CaGa6Ni (P4/mmm), neutral V_Ga (5-fold site), 32-atom cell, from the pure elements by SG4 (remark: doubtful: it includes the strain energy of another functional's geometry) → formation energy 0.9 eV
Al7Cu2NiPt2 (Cm), neutral Al_Cu (next to 5 Al and 3 Ni), 36-atom cell, from the pure elements by HSE06 (remark: doubtful: it includes the strain energy of another functional's geometry) → formation energy 0.1 eV
GeO8Ti2Zr (C222), neutral V_O (next to 2 Ti and 1 Zr), 72-atom cell, from the pure elements by HSE06 → formation energy 5.7 eV
AgNi2GaF8 (Cmmm), neutral F vacancy (4-fold site), 24-atom cell, from the pure elements by LDA (remark: doubtful: it includes the strain energy of another functional's geometry) → formation energy 3.3 eV
Cu5Ge (C2/m), neutral Cu_Ge, 36-atom cell, Cu-rich by BEEF-vdW (remark: doubtful: it includes the strain energy of another functional's geometry) → formation energy -0.1 eV
MoN4Nb3 (P-6m2), neutral V_N (next to 3 Mo and 3 Nb), 32-atom cell, from the pure elements by HSE06 (remark: doubtful: it includes the strain energy of another functional's geometry) → formation energy 0.9 eV
As2BGa (P3m1), neutral B_As (site 2 of 6), 48-atom cell, from the pure elements by HSE06 (remark: doubtful: it includes the strain energy of another functional's geometry) → formation energy 3.5 eV
AcBeGeH (P3m1), neutral V_H, 36-atom cell, from the pure elements by r²SCAN → formation energy 1.0 eV
La2PdCu3Ge4 (P-4m2), neutral Ge-on-Cu antisite (5-fold site), 30-atom cell, from the pure elements by HSE06 (remark: doubtful: it includes the strain energy of another functional's geometry) → formation energy 0.5 eV
Pt3Se8Sn (P-3m1), neutral V_Se (site 1 of 4), 36-atom cell, from the pure elements by SCAN+rVV10 (remark: doubtful: it includes the strain energy of another functional's geometry) → formation energy 2.2 eV
BiFO2Pb (P21/m), neutral V_O (next to 3 Bi and 1 Pb), 30-atom cell, from the pure elements by r2SCAN+rVV10 → formation energy 3.9 eV
V3Ta2NbC6 (P4mm), neutral Ta vacancy (site 2 of 2), 48-atom cell, from the pure elements by HSE06 (remark: doubtful: it includes the strain energy of another functional's geometry) → formation energy 5.8 eV
Hf4SSe9Zr (P3m1), neutral V_Se (site 3 of 9), 45-atom cell, from the pure elements by r2SCAN+D3(BJ)-ATM (remark: doubtful: it includes the strain energy of another functional's geometry) → formation energy 4.1 eV
As5In7Sb2 (Immm), neutral V_In (site 2 of 4), 28-atom cell, from the pure elements by PET-OMat-S (machine-learned potential) → formation energy 1.4 eV
AuO2Sr (C2/m), neutral V_O (5-fold site), 24-atom cell, from the pure elements by r2SCAN+rVV10 (remark: doubtful: it includes the strain energy of another functional's geometry) → formation energy 2.7 eV
InN3Sc2 (Pmmm), neutral V_N (site 1 of 4), 24-atom cell, from the pure elements by PET-OMat-S+D3(BJ) (machine-learned potential) → formation energy 2.8 eV